At the HSE06 level, K2CaThSe4 (space group No. 10) shows a computed energy band gap of 2.8 eV.
At the r2SCAN level, SrPdZn2 (space group R3m) shows an imaginary part of the interband dielectric function at 0.5 eV of 79, an imaginary part of the interband dielectric function at 0.75 eV of 34, an imaginary part of the interband dielectric function at 1 eV of 28, an imaginary part of the interband dielectric function at 1.25 eV of 15, an imaginary part of the interband dielectric function at 1.5 eV of 8.7 and an imaginary part of the interband dielectric function at 2 eV of 4.9.
At the r2SCAN level, BaPdCuSi2 (space group No. 119) shows a Ba 5p orbital occupancy per atom of 6.0, an occupied Ba 5p band center relative to the Fermi level of -12.87 eV, a Pd 4d orbital occupancy per atom of 9.3, an occupied Pd 4d band center relative to the Fermi level of -3.49 eV, a Cu 3d orbital occupancy per atom of 9.7 and an occupied Cu 3d band center relative to the Fermi level of -3.14 eV.
At the r2SCAN+SOC level, MgGa4O7 (space group No. 15) shows a valence-band spin-splitting energy of 0.00 meV, a valence-band spin-splitting constant of 0.00 eV Å, a CB spin splitting of 0.00 meV and a SOC-induced spin-splitting parameter α (conduction band) of 0.00 eV Å.
According to r2SCAN, La3RuIn3Ge2 (space group No. 189) has a Fermi-level density of states of 0.44 per eV per atom.
According to r2SCAN, Ca2VO4Br (space group No. 57) has a NN V–O separation of 1.70 Å, a NN Ca–O separation of 2.37 Å and a NN Ca–Br separation of 3.00 Å.
At the r2SCAN+rVV10 level, K3Ag2Cl7 (space group No. 139) shows an average volume per atom of 27 Å3/atom.
At the r2SCAN level, ZrNbIn2 (space group No. 123) shows an elastic constant C11 of 152 GPa, an elastic constant C12 of 114 GPa, an elastic constant C13 of 87.9 GPa, an elastic constant C33 of 170 GPa, an elastic constant C44 of 84.2 GPa and an elastic constant C66 of 90.7 GPa.
At the r2SCAN+rVV10 level, C26H22N4O6 (space group P-1) shows a NN H–O separation of 0.98 Å, a NN C–H separation of 1.08 Å, a NN C–N separation of 1.33 Å and a NN C–O separation of 1.36 Å.
According to r2SCAN+rVV10, HgScCl3 (space group No. 148) has an electron effective mass in the ab plane of 3.0 m₀ and an electron effective mass along the c axis of 16 m₀.
At the r2SCAN level, Hf3NbAl2 (space group No. 164) shows a Hf 5d orbital occupancy per atom of 3.1, an occupied Hf 5d band center relative to the Fermi level of -1.73 eV, a Nb 4d orbital occupancy per atom of 4.3, an occupied Nb 4d band center relative to the Fermi level of -1.39 eV, an Al 3p orbital occupancy per atom of 2.4 and an occupied Al 3p band center relative to the Fermi level of -2.31 eV.
At the r2SCAN+rVV10 level, La6Ir2Se3S (space group No. 12) shows a La 5d orbital occupancy per atom of 2.0, an occupied La 5d band center relative to the Fermi level of -3.09 eV, a La 4f orbital occupancy per atom of 0.2, an occupied La 4f band center relative to the Fermi level of -2.58 eV, an Ir 5d orbital occupancy per atom of 8.0 and an occupied Ir 5d band center relative to the Fermi level of -2.75 eV.
At the r2SCAN level, SrCuIn6 (space group No. 123) shows a bulk modulus of 49 GPa.
According to r2SCAN, Ca3Zn4Ga2 (space group No. 12) has a reflectance at a wavelength of 450 nm of 54 %, a reflectance at a wavelength of 550 nm of 64 %, a reflectance at a wavelength of 633 nm of 72 % and a reflectance at a wavelength of 650 nm of 72 %.
At the r2SCAN level, ruthenium-99 Mössbauer spectra of ScVRu2 (space group No. 123) shows an isomeric shift of ruthenium referred to Ru metal of -0.01 mm/s, a ruthenium nuclear quadrupole coupling e²Qq of 0.21 mm/s, a Vzz(Ru) of 2.68 ×10²¹ V/m² and an EFG asymmetry (Ru) of 0.53.
At the HSE06 level, Tb6OsI10 (space group No. 2) (remark: 4f moments left out) shows a size of the largest magnetic moment inside any osmium atomic sphere of 0.11 μB.